First-principles data

formula & space group & system & theory & remark & result \\
\hline
(Gd,Ge):ZrO2, tetragonal P42/nmc, 6.25% Gd plus 3.12% Ge cation-site substitution with compensating vacancies on 1.56% of O sites & - & σ = 0, single SQS configuration, Zr29Gd2GeO63 & DFT-PBEsol & not checked against measurements & mean optical permittivity 5.47 \\
rutile O2Sn & No. 136 & Al_{Sn}–V_{O} pair, charge +2, spin 1/2, about Cs symmetry, nucleus: Sn with 6 O at 2.02 to 2.24 Å, 2.24 Å from the atom with the most spin & r2SCAN on HSE06 geometries & - & net spin on the atom (in its Voronoi cell) -0.007 electrons \\
cyclo[C(CH2CH3)CH2CH2CH2CH2]* → cyclo[C(CH2CH3)CH2CH2CH2CH]* + H* on Si-terminated IrSi(011) (b < a < c) & - & - & harmonic transition-state theory on RPBE//rev-vdW-DF2 & - & log10 of the forward rate constant in s⁻¹ (200 °C) 3.6; log10 of the forward rate constant in s⁻¹ (300 °C) 5.3; log10 of the forward rate constant in s⁻¹ (400 °C) 6.5; log10 of the backward rate constant in s⁻¹ (300 °C, per site at unit coverages) 8.1 \\
Al(CH3)Cl2_ads → Al(CH3)Cl_ads + Cl_ads on aluminum-terminated Al3Ta(110) & - & - & harmonic transition-state theory on RPBE//rev-vdW-DF2 & - & log10 of the forward rate constant in s⁻¹ (200 °C) 8.7; log10 of the forward rate constant in s⁻¹ (300 °C) 9.5; log10 of the forward rate constant in s⁻¹ (400 °C) 10.0; log10 of the backward rate constant in s⁻¹ (300 °C, per site at unit coverages) 12.3; log10 of the reaction probability per collision from the gas (300 °C) 0.0 \\
amorphous InGaZnO4 (cooled at 3 K/ps) & - & O atom (neighbours Zn at 1.98 Å (which has 4 O), In at 2.13 Å (6 O), Ga at 2.18 Å (5 O), In at 2.20 Å (6 O)), defect-free, quenched sample 1, 1 eV broadening, energy scale calibrated to ZnO's measured peak & r2SCAN with half a core hole & not checked against measurements; a learned potential made the glass & peak cross-section of the O K-edge absorption (1st of 2 peaks) 1.04 Mb; peak cross-section of the O K-edge absorption (2nd of 2 peaks) 1.17 Mb \\
loss of one H atom from adsorbed NH2 to the surface, forming NH* and H*, on Si-terminated MoSi2(112) in the tetragonal phase & - & - & RPBE//rev-vdW-DF2 & - & activation barrier from the adsorbed reactant 1.92 eV \\
AlMe3 adsorbed on hydroxylated monoclinic HfO2(-111), with 2.3 terminal OH, 2.3 bridging OH and 2.3 H2O per nm² & - & coverage 0.76 per nm², intact & ωB97M-V//r2SCAN+rVV10 & not checked against measurements; counts from the monomer, though the vapour can be largely dimers; a bond of the surface opens & adsorption energy (negative if bound) -1.63 eV \\
homogeneous gas reaction in which Co(CO)2(NO) oxidatively adds NH3 to afford CoH(NH2)(CO)2(NO) & - & - & ωB97M-V//ωB97X-D3(BJ) & this method missed its lab check on activation energies; spin-contaminated & activation enthalpy at 298 K (from separated reactants, singlet path) 140.1 kJ/mol \\
surface reaction CH3CHOH_ads → CH3CHO_ads + H_ads on single-crystal Mo(110) & - & - & harmonic transition-state theory on RPBE//rev-vdW-DF2 & - & log10 of the forward rate constant in s⁻¹ (200 °C) 7.6; log10 of the forward rate constant in s⁻¹ (300 °C) 8.5; log10 of the forward rate constant in s⁻¹ (400 °C) 9.2; log10 of the backward rate constant in s⁻¹ (300 °C, per site at unit coverages) -2.6 \\
CH3CCC(CH3)O adsorbate on the Al/Ni-terminated NiAl(110) facet & - & - & detailed balance with unit sticking on r2SCAN+rVV10//rev-vdW-DF2 & the same calculation in rev-vdW-DF2 missed its lab check on binding energies & log10 of the desorption rate constant in s⁻¹ (200 °C) -11.6; log10 of the desorption rate constant in s⁻¹ (300 °C) -6.1; log10 of the desorption rate constant in s⁻¹ (400 °C) -2.3 \\
Ru & Fm-3m & in tension along [111], other stresses relaxed & DFT-r2SCAN & not checked against measurements; in r2SCAN an instability sets in before the peak & engineering tensile strain at the peak stress 20 % \\
reaction Si(OH)F2-OH + HF + H3O⁺ (Si–O cleavage, aq) & - & 1 M pre-complexed etchant, +3 explicit H2O, associative route & r2SCAN-D4/SMD//B3LYP-D4 & this method missed its lab check & Gibbs energy of the reactant complex relative to the separated reactants (25 °C) 24.2 kJ/mol; Gibbs energy of the first transition state relative to the separated reactants (Si-F forms, 25 °C) 42.7 kJ/mol; Gibbs energy of the first intermediate relative to the separated reactants (adduct, 25 °C) 15.1 kJ/mol; Gibbs energy of the second transition state relative to the separated reactants (H transfer, 25 °C) 14.1 kJ/mol; Gibbs energy of the second intermediate relative to the separated reactants (adduct, 25 °C) 8.9 kJ/mol; Gibbs energy of the third transition state relative to the separated reactants (Si-O breaks, 25 °C) 25.9 kJ/mol \\
gaseous c-C4H2F6 & - & name: 1,1,2,2,3,3-hexafluorocyclobutane & ωB97X-D3(BJ) & - & zero-point energy 1.743 eV \\
otherwise H-terminated 4H-SiC(000-1) & - & reaction C3H8(g) → CH(CH3)2* + H* (dissociative adsorption) at two neighbouring top atoms (bare C and bare C), 0.98 nm² surface cell & r2SCAN+rVV10 & - & zero-point correction to the activation barrier (from the adsorbed state) -0.17 eV; zero-point correction to the transition-state energy (relative to the separated reactants) -0.15 eV; zero-point correction to the adsorption energy before reaction 0.02 eV; zero-point correction to the reaction energy (from the separated reactants to the product) 0.11 eV \\
gas-phase protolysis Pt(CH3)2(cod) + N2H4 → Pt(NH2NH)(CH3)(cod) + CH4 & - & cod: 1,5-cyclooctadiene & PBE0-D3(BJ)//ωB97X-D3(BJ) & the same calculation in ωB97M-V missed its lab check on transition metals' reaction enthalpies & reaction enthalpy at 298 K -34.2 kJ/mol \\
SiI4/W(110), clean surface & - & coverage 0.88 per nm², reacted: split into Si (on W) and 4 × I (on W), 4 I-Si bonds opened & r2SCAN+rVV10 & this method missed its lab check & reactive adsorption energy from the gas (negative if exothermic) -9.16 eV \\
neutral In atom interacting with a neutral Sb atom in vacuum & - & lowest electronic state located, positive if the negative end points away from Sb & scalar-relativistic r2SCAN & - & dipole moment (2.4 Å apart) -1.51 D; dipole moment (2.6 Å apart) -1.99 D \\
a free-standing (112) film of 6 cation layers cut from anatase (I41/amd) TiO2 & - & with 1 × (O replaced by 2 F) on each face per 29 Å² cell & HSE06 on r2SCAN+rVV10 geometries & not checked against measurements; these methods wrongly put other TiO2 phases below rutile & energy relative to the bulk rutile (P42/mnm) phase and free HF and H2O at 0 K -71.6 meV per cation; energy of the crystal that it was cut from relative to the bulk rutile (P42/mnm) phase -91.7 meV per cation \\
amorphous indium-zinc oxide (1:2 In:Zn) & - & Zn atom (neighbours O at 1.93, 1.97 and 1.99 Å; H at 1.60 Å; nearest metal In at 2.82 Å; 1.6 Å from the defect) at interstitial H (charge -1; as H on metal; nearest metals Zn at 1.6 Å, In at 2.0 Å, Zn at 2.3 Å, Zn at 2.8 Å and In at 3.3 Å) & HSE06 ΔSCF on r2SCAN geometries & not checked against measurements; a learned potential made the glass; usually not the lowest form at this charge; without the cell's charged background, about 0.2 eV higher per unit of positive charge & core-level Zn 2p binding-energy shift (relative to its element's mean in the defect-free film) -0.02 eV \\
α-cristobalite SiO2(101) with a single-silanol density of 4.9 nm⁻² & - & band of the Si-O stretch of OH bonded to Si (mixed with the motion of the slab's own bonds; the higher in wavenumber of 2 such; one mode per cell) at the reacting site after the step O-H* + Mo(NtBu)2(NMe2)2 → O-Mo(NtBu)2(NMe2)* + HNMe2, cell area 1.6 nm² & DFT-PBEsol & the product may have lower forms & mean length of the stretching bonds 1.626 Å \\
alpha-Al2O3 & - & point defect Ge_{Al}, defect charge of -1 & DFT-r2SCAN & - & Bader charge of O (mean over 2 atoms 4.2 Å from the defect's centre) -1.68 e \\
a-SiC:H with 42 at.% H (modeled as Si40C44H60) & - & one H2 molecule, at the minimum-energy site of one simulation cell, centre 2.37 Å from the closest atom of the guest-free glass, closest contact H···H = 2.32 Å & PBE0-D3(BJ) on r2SCAN+rVV10 geometries & not checked against measurements; the glass is a bond-switching model & solution energy (from the free gas, negative if bound) -0.13 eV \\
V_N near the Si3N4/GaN interface on the polar faces of GaN & - & 5.3 Å into amorphous Si3N4 from interface 2 (N face, (000-1), of GaN), site bonded to 3 Si & TASK & one site in one model; a metastable level in HSE06; includes a wider rearrangement of the stack; not converged with the cell's size; the same calculation in HSE06 missed its lab check & transition level above valence band of GaN (+3/+2) 1.69 eV \\
amorphous gallium-zinc oxide (5:1 Ga:Zn) & - & Ga atom (bonded to 5 O; 3.78 Å from the defect) at interstitial H (charge -1; as H on metal; nearest metals Ga at 1.5 Å, Ga at 1.8 Å, Ga at 3.0 Å, Ga at 3.1 Å and Ga at 3.2 Å) & HSE06 on r2SCAN geometries & such values missed their lab check; a learned potential made the glass; usually not the lowest form at this charge & quadrupole coupling C_Q of ⁷¹Ga 8.9 MHz \\
1,2,4-triazole adsorbed on β-Si3N4(0001) with 6.0 NH2 and 6.0 NH per nm² & - & molecular adsorbate, areal density 0.67 nm⁻² & r2SCAN+rVV10 & - & net Bader charge on the adsorbate -0.07 e; vacuum level shift on adsorption 0.68 eV \\
gas-phase reaction Se(OMe)2 + H2O → Se(OH)(OMe) + MeOH & - & - & ωB97M(2)//PBE0-D3(BJ) & not checked against measurements; the barrier from the reactants' complex may be much higher & activation enthalpy at 298 K (one step, from separated reactants) 117.2 kJ/mol \\
NiCl adsorbed on Ni/Si-terminated NiSi(010) (axes b < a < c) & - & - & rev-vdW-DF2 & - & net Bader charge on the adsorbate -0.67 e; work function change on adsorption (one adsorbate per 1.16 nm²) 0.28 eV; highest harmonic wavenumber of the adsorbate 337 cm-1 \\
InP & - & P_{In}–Si_{In} pair, charge +1, Cs symmetry, atom: the defect's Si, with 4 P as neighbours & DFT-r2SCAN & the defect has a further local mode, which wasn't calculated; further local modes may be missing & single-atom (Einstein) wavenumber (stiffest axis, with all other atoms held) 383 cm-1; single-atom (Einstein) wavenumber (middle axis, with all other atoms held) 337 cm-1; single-atom (Einstein) wavenumber (softest axis, with all other atoms held) 322 cm-1 \\
unsupported 12-cation-layer (001) slab cleaved from ferroelectric o-ZrO2 (Pca21) & - & c as polar axis, F⁻ bound to the positive polar surface and F on O sites of the negative one, areal density 1 per 27 Å² each & r2SCAN+rVV10 & not checked against measurements & mean bond length of F bound to 2 cations (at the polarization's negative face) 2.15 Å; mean Bader charge of F bound to 2 cations (at the polarization's negative face) -0.77 e; mean bond length of O bound to 2 cations (at the polarization's negative face) 1.99 Å; mean Bader charge of O bound to 2 cations (at the polarization's negative face) -1.20 e; mean bond length of O bound to 3 cations (at the polarization's negative face) 2.18 Å; mean Bader charge of O bound to 3 cations (at the polarization's negative face) -1.35 e \\
Cl substituting for one Si atom in the top layer of Si/Ti-terminated Ti5Si3(0001) & - & - & BEEF-vdW on rescaled rev-vdW-DF2 geometries & the same calculation in rev-vdW-DF2 missed its lab check on pure metals; metastable, as the impurity lies lower away from the site & substitution energy (Cl taken from gaseous HCl minus ½ H2, Si returned to solid Si) -0.47 eV; segregation energy (from the like site 5.1 Å deep, negative if this site is favored) -2.91 eV \\
Al(CH3)2Cp adsorbed on Al/Rh-terminated RhAl(110) & - & - & detailed balance with unit sticking on optB88-vdW//rev-vdW-DF2 & the same calculation in rev-vdW-DF2 missed its lab check on binding energies & log10 of the desorption rate constant in s⁻¹ (200 °C) -2.3; log10 of the desorption rate constant in s⁻¹ (300 °C) 1.7; log10 of the desorption rate constant in s⁻¹ (400 °C) 4.4 \\
H3PO4 attack on a Si(NH2)3-NHSi(CH3)3 cluster representing SiCN with Si–N bond rupture in aqueous medium & - & 3 added explicit waters, c(etchant) = 1 mol/L, along the associative path & PBE0-D3(BJ)/SMD//B3LYP-D4 & this method missed its lab check & Gibbs energy of the fourth intermediate relative to the separated reactants (adduct, 25 °C) -69.8 kJ/mol; Gibbs energy of the fifth transition state relative to the separated reactants (H transfer, 25 °C) -64.6 kJ/mol; Gibbs energy of the fifth intermediate relative to the separated reactants (adduct, 25 °C) -66.8 kJ/mol; Gibbs energy of the sixth transition state relative to the separated reactants (Si-O forms, 25 °C) -33.5 kJ/mol; Gibbs energy of the sixth intermediate relative to the separated reactants (adduct, 25 °C) -90.9 kJ/mol; Gibbs energy of the seventh transition state relative to the separated reactants (H transfer, 25 °C) -62.1 kJ/mol \\